First-principles data

r²SCAN on HSE06 geometries predicts that a Zn-on-Ga substitution paired with a Li-on-Ga substitution in beta-Ga2O3 (space group C2/m) (charge 0, spin 1/2, on the Ga site with 4 O at a mean 1.84 Å and the Ga site with 4 O at a mean 1.84 Å, about C1 symmetry, nucleus: Ga with 4 O at 1.82 to 1.87 Å, 1.87 Å from the atom with the most spin) (remark: the isotropic part lacks core polarization; in a test radical the isotropic part was over 25% off the all-electron value) has an isotropic ⁶⁹Ga hyperfine coupling a of -77.2 MHz and an axial ⁶⁹Ga hyperfine coupling b (A∥ = a + 2b) of 1.44 MHz.
PBEsol on HSE06 geometries gives a Pd-on-Al substitution in wurtzite AlN (space group P6_3mc) (charge -2, spin 1/2, about Cs symmetry, nucleus: Al with 4 N at 1.81 to 1.91 Å, 3.2 Å from the atom with the most spin) a quadrupole coupling eQVzz/h of ²⁷Al of -6.17 MHz and a net spin on the atom (in its Voronoi cell) of 0.003 electrons.
r²SCAN+rVV10 predicts that the reaction Si-O + CH3OH → Si-OCH3 + H-O of one molecule with one Si-O bond in borophosphosilicate glass (BPSG) with 3 B and 2 P atoms per 14 Si atoms (Si28B6P4O75 cell) (at one 1.63 Å bond picked for a low transition state, with the attacked Si bonded to 4 O, and the leaving O to 1 P and 1 Si at an angle of 151° to the bond) (remark: the glass is a bond-switching model) has a zero-point correction to the energy of the molecule beside the bond before it reacts (relative to the free gas and the empty glass) of 0.07 eV and a zero-point correction to the reaction energy (from the free gas and the empty glass) of 0.06 eV.
ωB97M-V//r²SCAN+rVV10 with a CCSD(T) cluster correction predicts that the etch step (*O)Si(CH3)3 + HF(g) + H2O(g) → (*O)SiF(CH3)2 + CH4(g) + H2O(g) (HF replacing CH3, with H2O as the proton's relay) on α-cristobalite SiO2(101) with 2.4 -OSi(CH3)3 nm⁻² and 2.4 OH nm⁻² (1.63 nm² cell) (remark: not checked against measurements) has a co-adsorption energy of both molecules before reaction (negative if bound) of -1.30 eV, a reaction energy (from the separated reactants to the separated products) of -1.90 eV, a reaction energy (from the separated reactants to the adsorbed products, before desorption) of -2.33 eV and a desorption energy of both gaseous products of 0.44 eV.
optB88-vdW on rev-vdW-DF2 geometries predicts that an ordered monolayer of the alcohol C8H18O (R-OH → RO* + H*, R = octyl, H* on a surface anion) on unpassivated (0001) face of hexagonal La2O3 (4.99 molecules per nm², 2 per cell) (remark: not checked against measurements; includes a rearrangement of the surface) has a reaction energy per molecule (from the uncoated surface and the gas, negative if favourable) of -1.98 eV.
ωB97X-D3(BJ) predicts that the reactant complex of the gas-phase silylation Cu(iPr-amd) + SiH2Cl2 → Cu(SiHCl2) + HiPr-amd (singlet; HiPr-amd: N,N'-diisopropylacetamidine, iPr-amd: N,N'-diisopropylacetamidinate) has an entropy at 298 K and 1 bar relative to the separated reactants of -170.8 J/(mol K), a Cu-H distance (additional bond between the two reactants) of 1.54 Å, a Cu-H Mayer bond order (additional bond between the two reactants) of 0.44 and a total Hirshfeld charge on the first reactant's atoms of 0.09 e.
DFT (r2SCAN) predicts that an O atom (bonded to 1 In and 2 Ga; 3.83 Å from the defect) at interstitial H (charge -1; as a hydroxyl; nearest metals Ga at 2.5 Å, In at 2.7 Å, In at 3.0 Å, Ga at 3.1 Å and Zn at 3.1 Å) in amorphous In-Ga-Zn oxide (In:Ga:Zn = 1:2:1) (remark: not checked against measurements; a learned potential made the glass; it may ionize in a larger cell; metals trap two of the electrons, and in HSE06 such forms are almost never as stable as charge +1; without the cell's charged background, about 0.2 eV higher per unit of positive charge; with the core hole its sign may differ) has an initial-state O 1s binding-energy shift (relative to its element's mean in the defect-free film) of 0.18 eV and an initial-state O 1s binding-energy shift (relative to the same atom without the defect) of 0.02 eV.
RPBE ΔSCF on r²SCAN+rVV10 geometries gives a surface Co atom (bonded to 9 Co, and to Al of the adsorbate; level with the adsorbate-free surface's top heavy atom; one of 3 alike) beside reacted AlMeCl2 (split into CH3Al (on Co) and 2 × Cl (on Co)) on uncovered (0001) face of cobalt (coverage 1.19 per nm²) (remark: its lab check passed, but had no case like this; other products may be lower; about the mean of a spin-split line) a core-level Co 2p3/2 binding-energy shift (relative to the substrate's own line) of -0.10 eV.
LAK + Landauer transport predicts that the Σ7 (321) symmetric tilt boundary about [-111] in CsCl-type RuAl with tungsten in place of aluminum (3.0 solute atoms per nm²) (remark: the same calculation in r2SCAN missed its lab check on pure metals' clean boundaries; the solute hardly binds there; the solute's site lies off the boundary plane; may not be converged) has a specific resistance added to the clean boundary's of 0.87 fΩ m², a specific resistance of 2.05 fΩ m², a mean electron reflection probability of 73.6 % and a Landauer conductance per area of 0.3593 ×10¹⁵ S/m².
r²SCAN-D4//ωB97X-D3(BJ) predicts that the gas-phase dissociation Nb(SiMe3)Cl4 → Nb(SiMe3)Cl3 + Cl (remark: not checked against measurements) has a bond dissociation energy at 0 K of 3.52 eV.
CCSD(T)//ωB97X-D3(BJ) predicts that the gas-phase ligand exchange WOF4 + CH3C(O)OH → WO(CH3C(O)O)F3 + HF (remark: the same calculation in ωB97M-V missed its lab check on transition metals' reaction enthalpies) has a reaction enthalpy at 298 K of -9.7 kJ/mol.
RPBE predicts that a regular Si-O bond near the interface of SiO2 on relaxed Si0.25Ge0.75(001) (2.1 Å into the amorphous SiO2 from interface 1, total charge 0, reaction: among the atoms of Si-O + H2, a step that breaks Si-O and H-H and forms Si-H and O-H) (remark: one path at one site in one model; a more direct path may be much lower; not checked against measurements) has an energy of the transition state relative to the neutral site alone and H2 in the gas of 3.24 eV.
optB88-vdW//rev-vdW-DF2 gives the reaction 1/2 [Cu(Me-amd)]2(g) + 1/2 AlI3(g) → Cu(s) + 1/2 AlI(g) + CH3CHNCH3(g) + HCN(g) + HI(g) (Me-amd: N,N'-dimethylacetamidinate) (remark: this method missed its lab check, putting depositions too far uphill) an electronic reaction energy of 3.03 eV, a reaction free energy with each gas at 1 bar (200 °C) of 0.86 eV, a reaction free energy with each gas at 1 bar (300 °C) of 0.46 eV and a reaction free energy with each gas at 1 bar (400 °C) of 0.07 eV.
DFT (r2SCAN) predicts that N diffusion along the coincidence interface of Mo(110) with bcc Ta(110) (matched at 9:8 surface cells, rotated by 19.5°, Ta strained by 1.1% and 1.1%) (remark: this method missed its lab check; an idealized interface; metastable, as the host can rebuild around the defect; the defect probably lies lower away from the interface; an atom of the conductor has entered the other material) has an energy of the interstitial N above the most stable state of N there of 0.00 eV.
DFT (PBEsol) predicts that polar o-HfO2 with 12.5% of the cations replaced by Y and 3.12% of the O sites left vacant as compensation ((001) film at -2% biaxial strain, one quasi-random Hf28Y4O62 cell, uniform polarization reversal with oxygen crossing the cation planes, through Pbcm) (remark: not checked against measurements) has a switching barrier of 187.3 meV per formula unit, an energy of the reversed state relative to the start, with the dopants left in place of 21.3 meV per formula unit and a spontaneous polarization (half the charge switched along c) of 71.2 μC/cm².
r²SCAN+rVV10 gives a 3-atom Zn cluster on bare GaAs(110) (lowest heaped or upright form) a shortest Zn-Zn distance within the cluster of 2.51 Å, a shortest distance to a surface Ga atom of 2.48 Å, a net Bader charge on the cluster of 0.45 e, a net Hirshfeld spin moment on the cluster of 0.0 μB and an adhesion energy against the free cluster frozen in this shape (positive if bound) of 2.48 eV.